Calculations on cubic Pt(100)/hexagonal YCuO2(11-22) with r2SCAN+rVV10 (remark: this method failed a lab check: work of separation) yield a work of separation of 1.85 J/m². With r2SCAN+rVV10, we obtain for orthorhombic V3B4(001)/cubic SrMg(100) a work of separation of 2.52 J/m², a minimum atom–atom distance between film and substrate of 2.50 Å and a ΔΦ (V3B4 relative to SrMg) of 0.719 eV.